With r2SCAN meta-GGA, we obtain for Tl2SrSb2Se5 in R3m a ρ of 6.31 g/cm^3 and a cohesive energy of 3.11 eV atom⁻¹.

Calculations on MoTi in Fd-3m with linear response in PBEsol yield an electron-phonon coupling parameter λel-ph of 0.99.

Calculations on Sn2Pb2S3I2 in P-3m1 with HSE06 hybrid DFT yield a computed band gap of 1.03 eV.

Calculations on Sc3Li10TeBr17 in I-4c2 with r2SCAN meta-GGA yield a computed smallest direct band-gap energy Eg,dir of 2.56 eV.

With DFT (PBEsol), we obtain for Nb2Zr3Ge3B in P63/mcm a PBEsol orientation-averaged coefficient of linear thermal expansion α at 300 K in the full quasiharmonic approximation of 7.1 ppm/K and a PBEsol percentage of the other modes' thermal expansion cancelled at 300 K by phonons that stiffen on expansion of 0.0 %.

Calculations on MoSnO2F4 in P-421m with r2SCAN meta-GGA yield a ρ of 3.91 g/cm^3, a decomposition energy (negative if stable) of 124 meV per atom and a cohesive energy of 4.62 eV atom⁻¹.

With r2SCAN+rVV10, we obtain for AlI3 in P21/c a highest zone-centre vibrational wavenumber excluding the longitudinal-optical (LO) shift of 419 cm-1, a phonon frequency ω of the strongest Raman-active mode with 120 < ω < 400 cm⁻¹ of 131 cm-1, an absolute Raman efficiency of the dominant line in the 120–400 cm⁻¹ window of 681.4 10⁻⁹ per cm and steradian, a Raman efficiency summed over all non-longitudinal modes between 120 and 400 cm⁻¹ of 757.0 10⁻⁹ per cm and steradian and an integrated intensity of the strongest Raman peak between 120 and 400 cm⁻¹ relative to the whole spectrum of 36 %.

Calculations on Sn3Os2ReZr3 in P-62m with r2SCAN meta-GGA yield a net magnetic moment μ of 0.00 μB per atom.